Crystal  Symmetry  Case  Theory  Result
β-Cu3Ti  -  -3% uniaxial strain along [010]  HSE  lowest zone-center optical phonon frequency (negative if imaginary) 88.23 1/cm
Ga4Te3Se  P3m1  at 4.5 GPa  PET-OMat-S+D3(BJ) (machine-learned potential)  lowest zone-center optical phonon frequency (negative if imaginary) 30.97 1/cm
CdK2F6  Fm-3m, no. 225  -  PET-MAD-S 1.6 (machine-learned potential)  lowest zone-center optical phonon frequency (negative if imaginary) 42.38 1/cm
Pt2Nb  Immm, no. 71  +4.5% shear strain between [100] and [001]  HSE  lowest zone-center optical phonon frequency (negative if imaginary) 106.3 1/cm
AlScCO  P6_3mc, no. 186  +1.6% uniaxial strain along [1-100]  r²SCAN  lowest zone-center optical phonon frequency (negative if imaginary) 127.8 1/cm; mean κ_lat (T = 300 K) 24.72 W/mK; phonon thermal conductivity κph in the plane normal to c at 300 K 26.12 W/mK; κL along the c axis at 300 K 21.92 W/mK; orientation-averaged phonon thermal conductivity at 300 K for isotopically pure material 24.74 W/mK
ScYCa4S6  C2/m, no. 12  on the lattice of Ca4YScSe6  MACE-MPA-0 (machine-learned potential)  lowest zone-center optical phonon frequency (negative if imaginary) 63.70 1/cm
AuCa2O2Cl  R-3m, no. 166  -  r²SCAN  lowest zone-center optical phonon frequency (negative if imaginary) 69.59 1/cm; mean κ_lat (T = 300 K) 4.731 W/mK; phonon thermal conductivity κph in the plane normal to c at 300 K 5.328 W/mK; κL along the c axis at 300 K 3.538 W/mK; orientation-averaged phonon thermal conductivity at 300 K for isotopically pure material 4.785 W/mK
Ga2MgSiO6  I4/m, no. 87  -  r²SCAN  lowest zone-center optical phonon frequency (negative if imaginary) -350.6 1/cm
HgBaSe2  Amm2, no. 38  +2% uniaxial strain along [100], other dimensions held  r²SCAN  lowest zone-center optical phonon frequency (negative if imaginary) 23.94 1/cm; relative permittivity εr (electronic contribution, averaged over directions) 6.651; directionally averaged long-wavelength refractive index 2.579
ThSi2-type YSi2  I41/amd  -  PET-OMat-S (machine-learned potential)  lowest zone-center optical phonon frequency (negative if imaginary) 95.56 1/cm
α-quartz SiO2  P3221  +6.75% shear strain between [1-100] and [0001]  GGA-PBEsol  lowest zone-center optical phonon frequency (negative if imaginary) 108.7 1/cm
K2AgRhH6  P-3m1  on the lattice of Rb2AgRhH6  r²SCAN  lowest zone-center optical phonon frequency (negative if imaginary) -36.06 1/cm